Simulation summary

- ZrTaMo (No. 67), 2/2 superlattice: DFT-PBE mean distance from Zr to its 14 nearest neighbours 3.145 Å